DFT results

| formula | symmetry | method | mean density of states in a window of roughly ±0.2 eV centred on EF [states/eV per atom] |
|---|---|---|---|
| Zr2TiMoN4 | I-4m2 | PBEsol | 0.544 |
| monoclinic Ti2WPtSi4 | Pm | PBE | 0.431 |